First-principles data

[r²SCAN] O3OsRb (No. 201): mean atomic volume = 14.2 Å^3/atom
[r²SCAN] Al2AsY (No. 123): mean atomic volume = 21.3 Å^3/atom
[r2SCAN+rVV10] CsMnSb2 (I4/mmm): largest atomic magnetic moment = 4.05 μ_B, saturation magnetic polarisation J_s = 0.00 T, unsigned degree of spin polarisation at E_F = 0.0 %, FM stabilisation energy against the most favourable competing order = -144 meV per magnetic atom
[r2SCAN+rVV10] S3ScU (No. 63): mass per unit volume = 6.02 g/cm³, decomposition energy (negative if stable) = -37 meV/atom, atomisation energy per atom = 5.98 eV per atom